Computed values

r²SCAN+rVV10 run on lithium- and indium-codoped wurtzite ZnO, with 4.17% and 4.17% of cation sites occupied, respectively, 0 GPa, Zn₄₄Li₂In₂O₄₈ quasirandom supercell, single configuration, one polar domain (remark: not checked against measurements) finished: elastic tensor component C11 = 199 GPa, elastic tensor component C12 = 125 GPa, elastic tensor component C13 = 111 GPa, elastic tensor component C33 = 203 GPa, elastic tensor component C44 = 35 GPa
r²SCAN+rVV10 run on magnesium- and titanium-codoped wurtzite AlN, with 8.33% and 8.33% of cation sites occupied, respectively, (0001) film, biaxial strain ε = -2%, one Al₄₀Mg₄Ti₄N₄₈ quasirandom cell, no domain walls (remark: not checked against measurements) finished: elastic tensor component C11 = 400 GPa, elastic tensor component C12 = 169 GPa, elastic tensor component C13 = 119 GPa, elastic tensor component C33 = 370 GPa, elastic tensor component C44 = 102 GPa
DFT-LDA run on lanthanum-doped wurtzite AlN (25% of cation sites), 0 GPa, Al₃₆La₁₂N₄₈ quasirandom supercell, single configuration, one polar domain (remark: not checked against measurements) finished: elastic tensor component C11 = 244 GPa, elastic tensor component C12 = 121 GPa, elastic tensor component C13 = 104 GPa, elastic tensor component C33 = 270 GPa, elastic tensor component C44 = 64 GPa
r2SCAN meta-GGA run on Pca2₁ Hf₀.₅Zr₀.₅O₂ with 6.25% Ti on the cation sites, (001) film, 0% biaxial strain, Hf₁₅Zr₁₅Ti₂O₆₄ SQS cell, single domain, axis 1 = long axis, axis 3 ∥ P (fluorite reference) (remark: not checked against measurements) finished: elastic tensor component C11 = 294 GPa, elastic tensor component C22 = 381 GPa, elastic tensor component C33 = 377 GPa, elastic tensor component C23 = 113 GPa, elastic tensor component C13 = 70 GPa, elastic tensor component C12 = 102 GPa
r²SCAN+rVV10 run on lanthanum-doped wurtzite Al₀.₆₇Sc₀.₃₃N (8.33% of cation sites), (0001) film, biaxial strain ε = -3%, one Al₂₈Sc₁₆La₄N₄₈ quasirandom cell, no domain walls (remark: not checked against measurements) finished: elastic tensor component C11 = 269 GPa, elastic tensor component C12 = 152 GPa, elastic tensor component C13 = 121 GPa, elastic tensor component C33 = 259 GPa, elastic tensor component C44 = 61 GPa
r2SCAN meta-GGA run on wurtzite AlN with Mg on 16.7% of the cation sites and Si on 16.7% of the cation sites, (0001) film at +1% biaxial strain, one quasi-random Al32Mg8Si8N48 cell, single domain (remark: not checked against measurements) finished: elastic tensor component C11 = 355 GPa, elastic tensor component C12 = 116 GPa, elastic tensor component C13 = 101 GPa, elastic tensor component C33 = 321 GPa, elastic tensor component C44 = 117 GPa
r²SCAN+rVV10 run on polar orthorhombic (Pca21) Hf0.25Zr0.75O2 with Ba on 6.25% of the cation sites and compensating vacancies on 3.12% of the O sites, stress-free, one quasi-random Zr23Hf7Ba2O62 cell, single domain, axis 1 the long one and 3 along the polarization as counted from fluorite (remark: not checked against measurements) finished: elastic tensor component C11 = 343 GPa, elastic tensor component C22 = 316 GPa, elastic tensor component C33 = 328 GPa, elastic tensor component C23 = 103 GPa, elastic tensor component C13 = 101 GPa, elastic tensor component C12 = 125 GPa
DFT (PBEsol) run on antimony-doped wurtzite AlN (4.17% of cation sites), 0 GPa, Al₄₆Sb₂N₄₈ quasirandom supercell, single configuration, one polar domain (remark: not checked against measurements) finished: elastic tensor component C11 = 355 GPa, elastic tensor component C12 = 132 GPa, elastic tensor component C13 = 103 GPa, elastic tensor component C33 = 338 GPa, elastic tensor component C44 = 94 GPa
DFT (PBEsol) run on gadolinium-doped Hf₀.₅Zr₀.₅O₂ in the polar Pca2_1 phase, Gd on 6.25% of cation sites with compensating V_O on 1.56% of O sites, (111) film, +2% biaxial strain, Hf₁₅Zr₁₅Gd₂O₆₃ SQS cell, single domain, axis 1 = long axis, axis 3 ∥ P (fluorite reference) (remark: not checked against measurements) finished: elastic tensor component C11 = 289 GPa, elastic tensor component C22 = 350 GPa, elastic tensor component C33 = 350 GPa, elastic tensor component C23 = 109 GPa, elastic tensor component C13 = 83 GPa, elastic tensor component C12 = 105 GPa
DFT (PBEsol) run on calcium- and titanium-codoped wurtzite Al₀.₆₇Sc₀.₃₃N, with 2.08% and 2.08% of cation sites occupied, respectively, 0 GPa, Al₃₀Sc₁₆TiCaN₄₈ quasirandom supercell, single configuration, one polar domain (remark: not checked against measurements) finished: elastic tensor component C11 = 286 GPa, elastic tensor component C12 = 147 GPa, elastic tensor component C13 = 132 GPa, elastic tensor component C33 = 173 GPa, elastic tensor component C44 = 95 GPa
HSE06 hybrid DFT run on aluminum-doped Hf₀.₅Zr₀.₅O₂ in the polar Pca2_1 phase, Al on 6.25% of cation sites with compensating V_O on 1.56% of O sites, stress-free, one Hf₁₅Zr₁₅Al₂O₆₃ SQS, monodomain, 1 = long axis, 3 = polarization direction with fluorite as the nonpolar reference (remark: not checked against measurements) finished: elastic tensor component C11 = 301 GPa, elastic tensor component C22 = 397 GPa, elastic tensor component C33 = 404 GPa, elastic tensor component C23 = 132 GPa, elastic tensor component C13 = 86 GPa, elastic tensor component C12 = 118 GPa
HSE06 hybrid DFT run on iron-doped HfO₂ in the polar Pca2_1 phase, Fe on 12.5% of cation sites with compensating V_O on 3.12% of O sites, stress-free, one Hf₂₈Fe₄O₆₂ SQS, monodomain, 1 = long axis, 3 = polarization direction with fluorite as the nonpolar reference (remark: not checked against measurements) finished: elastic tensor component C11 = 299 GPa, elastic tensor component C22 = 373 GPa, elastic tensor component C33 = 371 GPa, elastic tensor component C23 = 121 GPa, elastic tensor component C13 = 76 GPa, elastic tensor component C12 = 113 GPa
r2SCAN meta-GGA run on aluminum-doped Hf₀.₇₅Zr₀.₂₅O₂ in the polar Pca2_1 phase, Al on 12.5% of cation sites with compensating V_O on 3.12% of O sites, stress-free, one Hf₂₁Zr₇Al₄O₆₂ SQS, monodomain, 1 = long axis, 3 = polarization direction with fluorite as the nonpolar reference (remark: not checked against measurements) finished: elastic tensor component C11 = 241 GPa, elastic tensor component C22 = 369 GPa, elastic tensor component C33 = 334 GPa, elastic tensor component C23 = 124 GPa, elastic tensor component C13 = 51 GPa, elastic tensor component C12 = 111 GPa
DFT-LDA run on wurtzite ZnO with Be on 8.33% of the cation sites, (0001) film at -3% biaxial strain, one quasi-random Zn44Be4O48 cell, single domain (remark: not checked against measurements) finished: elastic tensor component C11 = 236 GPa, elastic tensor component C12 = 150 GPa, elastic tensor component C13 = 139 GPa, elastic tensor component C33 = 314 GPa, elastic tensor component C44 = 36 GPa
r²SCAN+rVV10 run on scandium-doped wurtzite AlN (41.7% of cation sites), (0001) film, biaxial strain ε = +1%, one Al₂₈Sc₂₀N₄₈ quasirandom cell, no domain walls (remark: not checked against measurements) finished: elastic tensor component C11 = 293 GPa, elastic tensor component C12 = 152 GPa, elastic tensor component C13 = 138 GPa, elastic tensor component C33 = 144 GPa, elastic tensor component C44 = 112 GPa
DFT (PBEsol) run on polar orthorhombic (Pca21) Hf0.5Zr0.5O2 with Ce on 12.5% of the cation sites, (001) film at +2% biaxial strain, one quasi-random Hf14Zr14Ce4O64 cell, single domain, axis 1 the long one and 3 along the polarization as counted from fluorite (remark: not checked against measurements) finished: elastic tensor component C11 = 237 GPa, elastic tensor component C22 = 345 GPa, elastic tensor component C33 = 330 GPa, elastic tensor component C23 = 114 GPa, elastic tensor component C13 = 78 GPa, elastic tensor component C12 = 81 GPa
r2SCAN meta-GGA run on magnesium- and hafnium-codoped wurtzite AlN, with 4.17% and 4.17% of cation sites occupied, respectively, 0 GPa, Al₄₄Mg₂Hf₂N₄₈ quasirandom supercell, single configuration, one polar domain (remark: not checked against measurements) finished: elastic tensor component C11 = 380 GPa, elastic tensor component C12 = 138 GPa, elastic tensor component C13 = 111 GPa, elastic tensor component C33 = 342 GPa, elastic tensor component C44 = 116 GPa
DFT-LDA run on zinc-doped wurtzite BeO (50% of cation sites), 0 GPa, Be₂₄Zn₂₄O₄₈ quasirandom supercell, single configuration, one polar domain (remark: not checked against measurements) finished: elastic tensor component C11 = 281 GPa, elastic tensor component C12 = 134 GPa, elastic tensor component C13 = 120 GPa, elastic tensor component C33 = 315 GPa, elastic tensor component C44 = 70 GPa
r2SCAN meta-GGA run on wurtzite Al0.67Sc0.33N with La on 16.7% of the cation sites, (0001) film at 0% biaxial strain, one quasi-random Al24Sc16La8N48 cell, single domain (remark: not checked against measurements) finished: elastic tensor component C11 = 209 GPa, elastic tensor component C12 = 123 GPa, elastic tensor component C13 = 114 GPa, elastic tensor component C33 = 200 GPa, elastic tensor component C44 = 71 GPa
DFT (PBEsol) run on indium-doped wurtzite Al₀.₈₃Sc₀.₁₇N (4.17% of cation sites), 0 GPa, Al₃₈Sc₈In₂N₄₈ quasirandom supercell, single configuration, one polar domain (remark: not checked against measurements) finished: elastic tensor component C11 = 320 GPa, elastic tensor component C12 = 139 GPa, elastic tensor component C13 = 122 GPa, elastic tensor component C33 = 266 GPa, elastic tensor component C44 = 96 GPa
DFT (PBEsol) run on wurtzite AlN with Mg on 25% of the cation sites and Hf on 25% of the cation sites, with the dopants confined to every second basal plane, stress-free, Al24Mg12Hf12N48 cell, single domain (remark: not checked against measurements) finished: elastic tensor component C11 = 260 GPa, elastic tensor component C12 = 118 GPa, elastic tensor component C13 = 117 GPa, elastic tensor component C33 = 178 GPa, elastic tensor component C44 = 73 GPa
DFT-LDA run on wurtzite AlN with Mg on 4.17% of the cation sites and Si on 4.17% of the cation sites, stress-free, one quasi-random Al44Mg2Si2N48 cell, single domain (remark: not checked against measurements) finished: elastic tensor component C11 = 389 GPa, elastic tensor component C12 = 142 GPa, elastic tensor component C13 = 112 GPa, elastic tensor component C33 = 364 GPa, elastic tensor component C44 = 114 GPa
r²SCAN+rVV10 run on silicon-doped Pca2_1 HfO₂ (6.25% of cation sites) with the dopants filling neighbouring cation planes perpendicular to the polar c axis successively, at zero stress, Hf₃₀Si₂O₆₄ supercell without domain walls, tensor axes: 1 long axis, 3 along P (P = 0 in fluorite) (remark: not checked against measurements) finished: elastic tensor component C11 = 332 GPa, elastic tensor component C22 = 392 GPa, elastic tensor component C33 = 401 GPa, elastic tensor component C23 = 134 GPa, elastic tensor component C13 = 104 GPa, elastic tensor component C12 = 132 GPa
DFT (PBEsol) run on cobalt-doped HfO₂ in the polar Pca2_1 phase, Co on 6.25% of cation sites with compensating V_O on 3.12% of O sites, stress-free, one Hf₃₀Co₂O₆₂ SQS, monodomain, 1 = long axis, 3 = polarization direction with fluorite as the nonpolar reference (remark: not checked against measurements) finished: elastic tensor component C11 = 341 GPa, elastic tensor component C22 = 360 GPa, elastic tensor component C33 = 370 GPa, elastic tensor component C23 = 123 GPa, elastic tensor component C13 = 109 GPa, elastic tensor component C12 = 131 GPa